Relaxed structures from a DFT study of Ir on Si's site at the 90° Shockley partial in Si (Fd-3m)

They can include metastable forms and reference structures, such as a clean host or a free molecule. Learned potentials proposed many of the starting structures, and made any amorphous part.

The defect in the dipole's cell (IrSi575, charge +1), relaxed in r2SCAN:
576
Lattice="18.8433 -18.9121 -0.0004 21.0148 18.9121 -0.0003 0 0 15.3992" pbc="T T T"
Si 16.451 -12.984 0.04
Si 23.08 -12.986 0.046
Si 18.668 -12.198 0.037
Si 25.254 -12.15 0.042
Si 11.932 -9.835 0.028
Si 18.64 -9.836 -0.001
Si 7.473 -6.651 0.049
Si 9.704 -5.784 0.045
Si 31.834 -2.93 0.023
Si 30.738 3.421 0.045
Si 30.727 5.824 0.033
Si 32.954 6.682 0.039
Si 26.258 9.051 0.005
Si 28.493 9.862 0.03
Si 15.162 12.166 0.027
Si 21.751 12.209 0.033
Si 17.337 12.995 0.031
Si 23.967 12.996 0.045
Si 20.999 -16.149 0.094
Si 16.546 -15.346 0.077
Si 9.693 -3.368 0.067
Si 5.062 -2.747 0.104
Si 35.346 2.763 0.084
Si 8.642 2.897 0.129
Si 4.335 3.571 0.099
Si 17.235 15.348 0.071
Si 23.864 15.358 0.084
Si 19.41 16.162 0.085
Si 31.393 -0.663 0.179
Si 37.917 -0.394 0.169
Si 2.465 0.404 0.18
Si 35.648 0.403 0.209
Si 4.725 -0.392 0.254
Si 9.084 0.619 0.532
Si 11.357 0.628 1.425
Si 15.751 -0.394 1.696
Si 24.715 0.386 1.717
Si 13.15 -3.47 1.825
Si 19.908 -3.539 1.836
Si 15.453 -2.739 1.824
Si 22.145 -2.735 1.832
Si 22.44 -0.388 1.766
Ir 29.623 -0.374 1.829
Si 18.016 0.393 1.762
Si 18.29 2.743 1.822
Si 24.99 2.735 1.837
Si 11.773 2.91 1.786
Si 20.527 3.546 1.837
Si 13.988 3.595 1.806
Si 14.05 5.935 1.847
Si 15.289 -9.837 1.926
Si 21.96 -9.824 1.922
Si 28.514 -9.797 1.873
Si 17.522 -9.054 1.917
Si 24.161 -9.003 1.916
Si 30.721 -6.784 1.871
Si 17.559 -6.689 1.878
Si 24.207 -6.645 1.883
Si 13.085 -5.85 1.879
Si 19.793 -5.9 1.873
Si 26.423 -5.839 1.868
Si 26.575 -3.469 1.853
Si 28.785 -2.579 1.859
Si 27.292 3.464 1.852
Si 27.345 5.85 1.894
Si 20.633 5.907 1.873
Si 16.257 6.7 1.868
Si 22.867 6.696 1.884
Si 9.681 6.798 1.865
Si 16.278 9.045 1.905
Si 22.899 9.061 1.919
Si 11.896 9.811 1.871
Si 25.131 9.843 1.932
Si 18.474 9.851 1.916
Si 17.684 -16.138 2.008
Si 19.886 -15.344 2.01
Si 13.077 -13.014 1.97
Si 19.785 -12.985 1.967
Si 15.308 -12.211 1.959
Si 21.986 -12.185 1.964
Si 10.813 -9.019 1.955
Si 10.826 -6.615 1.958
Si 32.898 -5.978 1.952
Si 6.316 -5.885 1.979
Si 32.827 -3.647 2.014
Si 6.24 -3.512 2.016
Si 34.962 -2.773 1.997
Si 8.463 -2.647 2.028
Si 31.923 2.684 1.999
Si 5.431 2.769 2.035
Si 34.165 3.522 1.997
Si 7.562 3.66 2.042
Si 7.502 5.992 1.972
Si 29.595 6.637 1.952
Si 29.608 9.041 1.955
Si 18.436 12.207 1.953
Si 25.106 12.216 1.964
Si 20.635 13 1.962
Si 20.525 15.357 2.001
Si 22.724 16.151 2.015
Si 1.39 -0.402 2.097
Si 34.473 -0.45 2.087
Si 38.992 0.412 2.084
Si 32.11 0.317 2.229
Si 5.795 0.421 2.203
Si 8.078 -0.31 2.392
Si 12.376 -0.303 3.42
Si 27.996 0.217 3.49
Si 14.673 0.406 3.596
Si 25.421 -2.743 3.744
Si 12.026 -2.644 3.742
Si 19.097 -0.4 3.693
Si 25.713 -0.402 3.658
Si 21.358 0.405 3.699
Si 14.998 2.75 3.723
Si 17.222 3.536 3.749
Si 10.771 3.758 3.737
Si 18.633 -9.843 3.847
Si 25.223 -9.821 3.844
Si 14.165 -9.046 3.847
Si 20.849 -9.05 3.841
Si 27.419 -9.046 3.799
Si 14.197 -6.665 3.808
Si 20.884 -6.691 3.802
Si 27.42 -6.725 3.789
Si 29.63 -6.036 3.78
Si 16.452 -5.9 3.798
Si 23.097 -5.888 3.798
Si 29.631 -3.726 3.754
Si 16.556 -3.537 3.755
Si 23.204 -3.535 3.761
Si 18.82 -2.751 3.757
Si 28.385 2.6 3.766
Si 21.617 2.757 3.759
Si 23.879 3.54 3.763
Si 17.324 5.893 3.788
Si 23.975 5.905 3.804
Si 10.775 6.063 3.778
Si 12.995 6.741 3.776
Si 19.539 6.695 3.801
Si 26.229 6.67 3.819
Si 12.996 9.062 3.797
Si 19.57 9.056 3.836
Si 15.193 9.836 3.832
Si 21.785 9.847 3.847
Si 20.997 -16.151 3.943
Si 16.536 -15.355 3.924
Si 16.442 -12.992 3.889
Si 23.077 -12.99 3.894
Si 18.661 -12.205 3.885
Si 25.251 -12.156 3.889
Si 11.925 -9.846 3.878
Si 7.474 -6.653 3.898
Si 9.704 -5.784 3.895
Si 9.695 -3.369 3.916
Si 35.331 2.754 3.928
Si 30.694 3.387 3.903
Si 4.333 3.568 3.948
Si 30.706 5.802 3.887
Si 32.938 6.666 3.891
Si 26.257 9.053 3.853
Si 28.493 9.861 3.88
Si 15.157 12.171 3.872
Si 21.751 12.21 3.882
Si 17.331 13.004 3.878
Si 23.967 12.995 3.893
Si 17.221 15.359 3.925
Si 23.864 15.357 3.932
Si 19.404 16.163 3.925
Si 31.757 -2.881 3.962
Si 5.062 -2.748 3.953
Si 37.869 -0.4 3.98
Si 2.464 0.403 4.027
Si 35.569 0.386 4.013
Si 8.644 2.897 3.979
Si 4.725 -0.393 4.103
Si 31.09 -0.644 4.216
Si 9.087 0.619 4.383
Si 11.36 0.627 5.276
Si 28.908 -0.624 5.421
Si 15.752 -0.394 5.547
Si 22.409 -0.386 5.636
Si 18.018 0.392 5.613
Si 24.661 0.409 5.599
Si 11.774 2.91 5.636
Si 28.516 -9.795 5.722
Si 30.728 -6.777 5.716
Si 17.559 -6.691 5.728
Si 24.154 -6.702 5.729
Si 13.085 -5.852 5.729
Si 19.792 -5.901 5.724
Si 26.356 -5.935 5.711
Si 26.411 -3.601 5.68
Si 13.151 -3.471 5.676
Si 19.905 -3.541 5.688
Si 28.623 -2.924 5.679
Si 15.453 -2.74 5.674
Si 22.141 -2.737 5.684
Si 18.29 2.741 5.671
Si 24.968 2.751 5.695
Si 20.527 3.545 5.686
Si 27.267 3.467 5.695
Si 13.99 3.595 5.657
Si 14.051 5.934 5.697
Si 20.633 5.906 5.722
Si 27.338 5.853 5.739
Si 16.258 6.7 5.717
Si 22.867 6.695 5.732
Si 9.682 6.8 5.714
Si 11.898 9.817 5.717
Si 13.079 -13.016 5.819
Si 19.774 -12.996 5.816
Si 15.308 -12.21 5.809
Si 21.974 -12.203 5.813
Si 15.289 -9.838 5.775
Si 21.939 -9.848 5.771
Si 17.522 -9.055 5.767
Si 10.811 -9.022 5.805
Si 24.134 -9.044 5.765
Si 10.826 -6.617 5.808
Si 32.908 -5.975 5.801
Si 6.317 -5.885 5.828
Si 31.927 2.669 5.848
Si 34.157 3.521 5.845
Si 7.503 5.993 5.821
Si 29.59 6.632 5.806
Si 16.278 9.045 5.752
Si 29.607 9.037 5.806
Si 22.899 9.06 5.767
Si 25.13 9.844 5.781
Si 18.475 9.852 5.763
Si 18.434 12.209 5.798
Si 25.106 12.216 5.813
Si 20.633 13.002 5.809
Si 20.52 15.36 5.847
Si 17.675 -16.144 5.854
Si 19.877 -15.354 5.858
Si 32.846 -3.642 5.868
Si 6.242 -3.513 5.864
Si 34.973 -2.752 5.859
Si 8.464 -2.647 5.877
Si 1.371 -0.404 5.93
Si 38.959 0.404 5.908
Si 5.432 2.769 5.883
Si 7.563 3.661 5.89
Si 22.722 16.15 5.859
Si 34.524 -0.417 5.973
Si 32.208 0.312 6.084
Si 5.797 0.422 6.05
Si 8.079 -0.311 6.24
Si 12.38 -0.303 7.273
Si 28.005 0.322 7.414
Si 25.728 -0.402 7.503
Si 14.678 0.406 7.45
Si 27.418 -6.733 7.638
Si 29.638 -6.06 7.639
Si 16.453 -5.9 7.649
Si 29.643 -3.759 7.617
Si 16.556 -3.537 7.607
Si 23.2 -3.533 7.617
Si 18.819 -2.751 7.61
Si 25.42 -2.748 7.604
Si 12.027 -2.644 7.593
Si 19.088 -0.4 7.553
Si 21.341 0.409 7.567
Si 28.386 2.663 7.625
Si 14.999 2.751 7.575
Si 21.61 2.76 7.614
Si 17.225 3.533 7.6
Si 23.869 3.55 7.624
Si 10.77 3.758 7.586
Si 17.326 5.89 7.636
Si 10.775 6.063 7.627
Si 12.994 6.742 7.624
Si 12.996 9.063 7.645
Si 16.446 -12.988 7.738
Si 23.075 -12.993 7.744
Si 18.663 -12.203 7.735
Si 25.25 -12.161 7.74
Si 11.927 -9.845 7.727
Si 18.633 -9.841 7.697
Si 25.22 -9.827 7.694
Si 20.848 -9.05 7.691
Si 27.418 -9.052 7.651
Si 14.167 -9.045 7.696
Si 7.473 -6.652 7.748
Si 14.198 -6.664 7.658
Si 20.881 -6.69 7.655
Si 23.095 -5.89 7.65
Si 9.705 -5.784 7.745
Si 30.712 5.801 7.74
Si 23.971 5.912 7.658
Si 19.541 6.693 7.651
Si 26.226 6.672 7.67
Si 32.943 6.668 7.741
Si 19.571 9.054 7.683
Si 26.256 9.055 7.703
Si 15.196 9.833 7.679
Si 21.787 9.845 7.697
Si 28.492 9.861 7.73
Si 15.163 12.167 7.718
Si 21.752 12.208 7.729
Si 17.336 13.002 7.728
Si 23.968 12.994 7.742
Si 20.996 -16.152 7.789
Si 16.541 -15.349 7.773
Si 9.695 -3.368 7.766
Si 31.767 -2.883 7.802
Si 5.062 -2.748 7.799
Si 37.901 -0.396 7.843
Si 35.34 2.762 7.779
Si 8.643 2.897 7.828
Si 30.716 3.386 7.757
Si 4.332 3.566 7.796
Si 17.235 15.357 7.773
Si 23.865 15.356 7.779
Si 19.411 16.163 7.779
Si 4.72 -0.394 7.944
Si 2.457 0.4 7.863
Si 35.628 0.401 7.879
Si 31.293 -0.606 8.146
Si 9.085 0.619 8.232
Si 11.357 0.628 9.124
Si 29.075 -0.625 9.219
Si 15.756 -0.394 9.403
Si 26.433 -3.589 9.535
Si 13.153 -3.47 9.526
Si 19.905 -3.54 9.542
Si 28.648 -2.907 9.52
Si 15.456 -2.739 9.527
Si 22.141 -2.736 9.541
Si 22.422 -0.386 9.489
Si 18.024 0.393 9.478
Si 24.681 0.406 9.455
Si 18.292 2.743 9.526
Si 24.975 2.753 9.543
Si 11.772 2.911 9.486
Si 20.529 3.545 9.545
Si 13.987 3.599 9.507
Si 14.048 5.94 9.549
Si 15.293 -9.833 9.626
Si 21.943 -9.843 9.621
Si 28.516 -9.8 9.573
Si 17.524 -9.052 9.618
Si 24.14 -9.039 9.615
Si 30.735 -6.792 9.573
Si 17.56 -6.688 9.58
Si 24.163 -6.694 9.58
Si 32.915 -5.987 9.648
Si 13.087 -5.85 9.579
Si 19.793 -5.899 9.576
Si 26.369 -5.927 9.56
Si 27.271 3.492 9.555
Si 20.634 5.906 9.575
Si 27.338 5.868 9.596
Si 16.259 6.696 9.563
Si 22.868 6.695 9.59
Si 9.681 6.797 9.565
Si 16.282 9.038 9.596
Si 22.899 9.06 9.621
Si 11.901 9.806 9.573
Si 18.477 9.849 9.611
Si 25.132 9.838 9.636
Si 18.44 12.204 9.645
Si 17.685 -16.139 9.703
Si 19.884 -15.349 9.707
Si 13.088 -13.009 9.67
Si 19.78 -12.992 9.665
Si 15.315 -12.204 9.659
Si 21.979 -12.199 9.663
Si 10.814 -9.019 9.654
Si 10.828 -6.615 9.658
Si 6.315 -5.884 9.678
Si 32.86 -3.655 9.704
Si 6.238 -3.511 9.714
Si 34.986 -2.758 9.706
Si 8.461 -2.647 9.726
Si 31.954 2.666 9.707
Si 5.429 2.768 9.733
Si 34.173 3.532 9.697
Si 7.56 3.658 9.741
Si 7.502 5.99 9.671
Si 29.594 6.638 9.655
Si 29.609 9.041 9.656
Si 25.105 12.213 9.665
Si 20.638 13 9.657
Si 20.533 15.357 9.694
Si 22.73 16.151 9.709
Si 1.395 -0.402 9.782
Si 34.608 -0.411 9.845
Si 39.001 0.411 9.758
Si 5.787 0.42 9.898
Si 32.329 0.321 9.998
Si 8.073 -0.31 10.088
Si 12.374 -0.303 11.12
Si 28.084 0.317 11.223
Si 25.789 -0.394 11.346
Si 14.669 0.407 11.297
Si 12.025 -2.644 11.441
Si 19.114 -0.4 11.412
Si 21.383 0.403 11.437
Si 14.997 2.751 11.423
Si 10.769 3.759 11.437
Si 18.639 -9.836 11.548
Si 25.223 -9.824 11.545
Si 14.17 -9.041 11.547
Si 20.854 -9.044 11.542
Si 27.42 -9.048 11.501
Si 14.201 -6.661 11.509
Si 20.89 -6.685 11.506
Si 27.425 -6.729 11.489
Si 29.644 -6.051 11.489
Si 16.457 -5.897 11.501
Si 23.104 -5.882 11.501
Si 29.659 -3.748 11.465
Si 16.561 -3.534 11.459
Si 23.216 -3.524 11.469
Si 18.827 -2.749 11.466
Si 25.44 -2.735 11.456
Si 28.406 2.661 11.467
Si 21.623 2.757 11.469
Si 17.221 3.538 11.451
Si 23.885 3.538 11.483
Si 17.323 5.895 11.488
Si 23.978 5.903 11.513
Si 10.774 6.065 11.48
Si 12.992 6.747 11.481
Si 19.539 6.696 11.501
Si 26.233 6.662 11.535
Si 12.994 9.069 11.506
Si 19.57 9.056 11.535
Si 15.201 9.819 11.524
Si 21.785 9.848 11.548
Si 20.996 -16.151 11.642
Si 16.555 -15.341 11.623
Si 16.455 -12.981 11.588
Si 23.077 -12.991 11.595
Si 18.67 -12.197 11.585
Si 25.251 -12.158 11.59
Si 11.93 -9.839 11.577
Si 7.472 -6.651 11.598
Si 9.704 -5.783 11.594
Si 9.692 -3.368 11.615
Si 31.792 -2.896 11.638
Si 35.36 2.768 11.628
Si 30.729 3.398 11.599
Si 4.332 3.567 11.648
Si 30.72 5.81 11.588
Si 32.95 6.676 11.59
Si 26.258 9.048 11.561
Si 28.492 9.863 11.58
Si 15.176 12.147 11.557
Si 21.751 12.21 11.582
Si 17.344 12.994 11.575
Si 23.967 12.996 11.594
Si 17.253 15.348 11.613
Si 23.864 15.358 11.633
Si 19.426 16.16 11.625
Si 5.061 -2.747 11.652
Si 37.957 -0.393 11.694
Si 2.458 0.402 11.724
Si 35.716 0.414 11.724
Si 8.642 2.898 11.679
Si 4.72 -0.392 11.801
Si 31.345 -0.617 11.991
Si 9.081 0.619 12.082
Si 11.354 0.627 12.974
Si 29.138 -0.591 13.086
Si 15.749 -0.394 13.246
Si 18.014 0.394 13.316
Si 24.796 0.386 13.343
Si 11.771 2.909 13.335
Si 28.516 -9.79 13.427
Si 30.727 -6.758 13.439
Si 17.568 -6.683 13.431
Si 24.174 -6.685 13.43
Si 19.804 -5.894 13.428
Si 26.379 -5.911 13.409
Si 13.085 -5.85 13.428
Si 26.458 -3.572 13.39
Si 13.149 -3.47 13.375
Si 19.922 -3.534 13.395
Si 28.674 -2.876 13.368
Si 15.451 -2.739 13.374
Si 22.166 -2.731 13.398
Si 22.494 -0.387 13.358
Si 18.29 2.744 13.373
Si 25.001 2.738 13.403
Si 27.303 3.442 13.425
Si 20.527 3.547 13.391
Si 13.987 3.595 13.356
Si 14.049 5.934 13.397
Si 20.633 5.908 13.423
Si 16.257 6.701 13.418
Si 22.867 6.696 13.437
Si 9.682 6.804 13.417
Si 11.895 9.831 13.432
Si 13.097 -12.998 13.518
Si 19.781 -12.99 13.517
Si 15.323 -12.197 13.508
Si 21.981 -12.195 13.514
Si 15.298 -9.827 13.476
Si 21.948 -9.839 13.472
Si 10.813 -9.018 13.504
Si 17.531 -9.046 13.468
Si 24.145 -9.031 13.465
Si 10.826 -6.614 13.507
Si 32.93 -6.016 13.484
Si 6.315 -5.884 13.528
Si 32.896 -3.699 13.515
Si 35.006 -2.767 13.541
Si 31.971 2.691 13.549
Si 34.188 3.545 13.542
Si 27.353 5.837 13.458
Si 7.503 5.995 13.523
Si 29.597 6.64 13.503
Si 16.278 9.045 13.454
Si 29.608 9.043 13.504
Si 22.899 9.061 13.469
Si 18.476 9.849 13.464
Si 25.13 9.844 13.484
Si 18.438 12.204 13.5
Si 25.105 12.217 13.515
Si 20.636 13.001 13.512
Si 17.685 -16.139 13.559
Si 19.884 -15.347 13.56
Si 6.239 -3.511 13.565
Si 8.462 -2.647 13.577
Si 1.392 -0.4 13.648
Si 38.994 0.41 13.634
Si 5.431 2.771 13.584
Si 7.562 3.662 13.591
Si 20.527 15.359 13.552
Si 22.725 16.152 13.565
Si 34.681 -0.414 13.658
Si 5.791 0.422 13.751
Si 32.444 0.363 13.77
Si 8.075 -0.31 13.94
Si 12.374 -0.303 14.97
Si 14.671 0.406 15.146
Si 19.097 -0.399 15.244
Si 25.949 -0.419 15.244
Si 27.43 -6.704 15.345
Si 16.455 -5.897 15.348
Si 16.557 -3.534 15.305
Si 23.24 -3.522 15.324
Si 18.82 -2.749 15.308
Si 25.473 -2.733 15.325
Si 12.025 -2.644 15.291
Si 28.376 0.197 15.302
Si 21.357 0.405 15.254
Si 14.997 2.75 15.273
Si 21.62 2.758 15.311
Si 17.221 3.537 15.299
Si 23.883 3.541 15.322
Si 10.769 3.758 15.286
Si 17.324 5.894 15.338
Si 10.775 6.063 15.328
Si 12.994 6.741 15.326
Si 12.996 9.063 15.348
Si 25.228 -9.813 15.396
Si 14.171 -9.039 15.396
Si 20.857 -9.042 15.392
Si 27.424 -9.03 15.354
Si 14.2 -6.66 15.358
Si 20.898 -6.683 15.357
Si 29.634 -5.988 15.358
Si 23.115 -5.876 15.353
Si 29.646 -3.662 15.357
Si 28.46 2.615 15.357
Si 23.976 5.905 15.356
Si 19.539 6.696 15.351
Si 26.231 6.666 15.374
Si 19.57 9.057 15.386
Si 15.195 9.832 15.385
Si 21.785 9.847 15.397
